Calculations on KLiTaNbO6 (space group R3, no. 146) (1/1 SL) with r²SCAN+D3(BJ)-ATM yield an enthalpy of formation of -2.8 eV per atom. Calculations on TiAl (space group P-6m2) (1 + 1 superlattice) with EAM (force field) yield a volume per atom of 17 Å3/atom. Calculations on InAlSbP (space group Pmm2, no. 25) with DFT-LDA yield a calculated bandgap energy of 0.3 eV. With DFT (r2SCAN), we obtain for Si3Ge3Sn2 (space group Pm) (1 + 1 superlattice) a calculated density of 4.558 g/cm3, an avg. NN distance r_NN of 2.455 Å, a cell length a of 6.786 Å, a b-axis lattice constant of 4.089 Å, a unit-cell parameter c of 7.085 Å and a conventional unit cell angle β of 90.00 °. Calculations on an ultrathin sheet of WSeTe with HSE03 (remark: doubtful) yield a valence band maximum below the vacuum level of 4.9 eV. With DFT (PBEsol), we obtain for hcp Co (space group P63/mmc) a bulk resistivity × MFP, c direction of 4.703 10⁻¹⁶ Ω m². Calculations on Sc4AlGaN6 (space group Pmmn, no. 59) (2/2 SL) with DFT (PBE) yield a calculated density of 4.613 g/cm3, an avg. NN distance r_NN of 2.167 Å, a cell length a of 3.114 Å, a b-axis lattice constant of 4.489 Å, a unit-cell parameter c of 18.57 Å and a mean interatomic distance between gallium and its 6 nearest neighbouring atoms of 2.196 Å. With DFT (PBEsol), we obtain for TaNbP2 (space group Imm2) (remark: doubtful: it includes the strain energy of another functional's geometry) an enthalpy of formation of -1.1 eV per atom.